An In atom (with a share of the trapped electrons; neighbours O at 2.14, 2.14, 2.20 and 2.31 Å; nearest metal Ga at 2.78 Å; 1.9 Å from the defect) at an O vacancy (charge 0; the missing O was bonded to 1 In, 1 Ga and 1 Zn; nearest metals Ga at 1.5 Å, In at 1.9 Å, Zn at 2.2 Å, Ga at 3.3 Å and Ga at 3.4 Å) in underdense amorphous InGaZnO4 of density 4.75 g/cm³ was studied in LAK on r2SCAN geometries (remark: such values missed their lab check, which had only other elements; a learned potential made the glass; the sign means little, as η is near 1), where its ¹¹⁵In nuclear quadrupole coupling constant (C_Q) equals 216 MHz and its EFG asymmetry parameter η equals 0.91.